Calculated properties

Q: What does HSE06 on r2SCAN geometries give for an O atom (bonded to 3 In and 1 Zn; 3.13 Å from the defect) at an O vacancy with one H 2.9 Å away (charge -1; as H on metal; the missing O was bonded to 2 In, 1 Ga and 1 Zn; the metals nearest to the vacant site are In at 1.4 Å, Ga at 1.7 Å, In at 2.5 Å, Zn at 2.5 Å and In at 3.6 Å) in amorphous In-Ga-Zn oxide (In:Ga:Zn = 3:1:1) (remark: such values missed their lab check; a learned potential made the glass; metals trap two of the electrons, and in HSE06 such forms are almost never as stable as charge +1)?
A: The ¹⁷O quadrupole coupling C_Q (eQV_zz/h) is 2.60 MHz.

Q: What does r2SCAN give for an O atom (bonded to 2 Ga and 1 Zn; 2.93 Å from the defect) at an O vacancy holding one H (charge +1; as H on metal; the missing O was bonded to 1 In, 1 Ga and 2 Zn; nearest metals Ga at 1.8 Å, Zn at 2.2 Å, In at 2.5 Å, Zn at 2.9 Å and Ga at 3.2 Å) in amorphous In-Ga-Zn oxide (In:Ga:Zn = 1:1:2) (remark: such values missed their lab check; a learned potential made the glass)?
A: The ¹⁷O quadrupole coupling C_Q (eQV_zz/h) is 5.22 MHz and the quadrupolar asymmetry is 0.49.

Q: What does r2SCAN give for an O atom (bonded to 3 Ga; to 4 Ga without the defect; 1.72 Å from the defect) at an O vacancy holding one H (charge +1; as H on metal; the missing O was bonded to 3 Ga; nearest metals Ga at 1.8 Å, Ga at 2.1 Å, Ga at 2.4 Å, Ga at 3.2 Å and Ga at 3.5 Å) in amorphous Ga2O3 (remark: such values missed their lab check; a learned potential made the glass)?
A: The ¹⁷O quadrupole coupling C_Q (eQV_zz/h) is 5.53 MHz and the quadrupolar asymmetry is 0.58.

Q: What does r2SCAN give for an O atom (bonded to 2 Ga; 3.41 Å from the defect) at interstitial H (charge -1; as a hydroxyl; nearest metals Ga at 2.5 Å, In at 2.7 Å, In at 2.8 Å, In at 3.0 Å and Ga at 3.0 Å) in amorphous indium gallium zinc oxide with an atomic ratio of In:Ga:Zn = 2:3:1 (remark: such values missed their lab check; a learned potential made the glass; it may ionize in a larger cell; metals trap two of the electrons, and in HSE06 such forms are almost never as stable as charge +1)?
A: The ¹⁷O quadrupole coupling C_Q (eQV_zz/h) is -5.70 MHz and the quadrupolar asymmetry is 0.49.

Task: estimate the r2SCAN result for an O atom (bonded to 4 Zn; 3.55 Å from the defect) at interstitial H (charge -1; as a hydroxyl; nearest metals Zn at 2.4 Å, Ga at 2.6 Å, Zn at 2.6 Å, Ga at 2.6 Å and Zn at 3.0 Å) in gallium zinc oxide (amorphous, 1 Ga per 2 Zn) (remark: such values missed their lab check; a learned potential made the glass; metals trap two of the electrons, and in HSE06 such forms are almost never as stable as charge +1).
Answer: ¹⁷O quadrupole coupling C_Q (eQV_zz/h) 1.19 MHz and quadrupolar asymmetry 0.79

Q: What does r2SCAN give for an O atom (bonded to 3 Ga; 3.09 Å from the defect) at an O vacancy (charge 0; the missing O was bonded to 2 In and 2 Ga; nearest metals Ga at 1.6 Å, Ga at 1.7 Å, In at 2.6 Å, In at 2.8 Å and Ga at 3.4 Å) in amorphous In-Ga oxide (In:Ga = 2:1) (remark: such values missed their lab check; a learned potential made the glass; includes a lasting rearrangement of the glass)?
A: The ¹⁷O quadrupole coupling C_Q (eQV_zz/h) is 6.60 MHz and the quadrupolar asymmetry is 0.40.

Q: What does r2SCAN with semicore states give for an O atom (bonded to 1 In, 1 Ga and 1 Zn at 1.86 to 2.15 Å) in amorphous indium gallium zinc oxide with an atomic ratio of In:Ga:Zn = 2:1:3 (pristine structure from quench run 6) (remark: such values missed their lab check; a learned potential made the glass)?
A: The ¹⁷O quadrupole coupling C_Q (eQV_zz/h) is 5.09 MHz.

Q: What does r2SCAN give for an O atom (bonded to 3 Ga; 3.14 Å from the defect) at an O vacancy with two H 4.0 and 5.8 Å away (charge +2; as one H on metal and a hydroxyl; the missing O was bonded to 3 Ga; the metals nearest to the vacant site are Ga at 2.1 Å, Ga at 2.2 Å, Ga at 2.6 Å, Ga at 2.8 Å and Ga at 3.0 Å) in indium gallium oxide (amorphous, 1 In per 5 Ga) (remark: such values missed their lab check; a learned potential made the glass; includes a lasting rearrangement of the glass)?
A: The ¹⁷O quadrupole coupling C_Q (eQV_zz/h) is 4.93 MHz and the quadrupolar asymmetry is 0.48.

Task: estimate the r2SCAN result for an O atom (bonded to 2 Ga and 1 Zn; 2.75 Å from the defect) at interstitial H (charge -1; as a hydroxyl; nearest metals Ga at 2.5 Å, Zn at 2.6 Å, Zn at 2.7 Å, Ga at 2.7 Å and Ga at 3.6 Å) in amorphous Ga-Zn oxide (Ga:Zn = 1:1) (remark: such values missed their lab check; a learned potential made the glass; metals trap two of the electrons; includes a lasting rearrangement of the glass).
Answer: ¹⁷O quadrupole coupling C_Q (eQV_zz/h) 4.92 MHz and quadrupolar asymmetry 0.23

Q: What does r2SCAN give for an O atom (bonded to 3 In; 3.36 Å from the defect) at an O vacancy (charge +2; the missing O was bonded to 1 In and 2 Ga; nearest metals In at 2.4 Å, Ga at 2.9 Å, In at 3.3 Å, Ga at 3.4 Å and Ga at 3.5 Å) in indium gallium oxide (amorphous, 1 In per 1 Ga) (remark: such values missed their lab check; a learned potential made the glass; includes a lasting rearrangement of the glass)?
A: The ¹⁷O quadrupole coupling C_Q (eQV_zz/h) is 5.08 MHz and the quadrupolar asymmetry is 0.49.

Task: estimate the HSE06 on r2SCAN geometries result for an O atom (neighbours Zn at 1.89 Å (which has 3 O), Zn at 1.96 Å (4 O), Zn at 2.00 Å (4 O), Zn at 2.05 Å (4 O); 3.11 Å from the defect) at an O vacancy (charge 0; the missing O was bonded to 2 In and 2 Zn; nearest metals In at 1.5 Å, Zn at 1.9 Å, Zn at 2.4 Å, In at 2.5 Å and Zn at 2.9 Å) in indium zinc oxide (amorphous, 1 In per 2 Zn) (remark: such values missed their lab check; a learned potential made the glass; includes a lasting rearrangement of the glass).
Answer: ¹⁷O quadrupole coupling C_Q (eQV_zz/h) 2.44 MHz and quadrupolar asymmetry 0.35

Q: What does HSE06 on r2SCAN geometries give for an O atom (bonded to 3 In; 2.80 Å from the defect) at interstitial H (charge -1; as H on metal; nearest metals In at 1.8 Å, In at 2.1 Å, In at 2.8 Å, In at 2.9 Å and In at 3.5 Å) in indium gallium oxide (amorphous, 3 In per 1 Ga) (remark: such values missed their lab check; a learned potential made the glass; usually not the lowest form at this charge)?
A: The ¹⁷O quadrupole coupling C_Q (eQV_zz/h) is 5.68 MHz.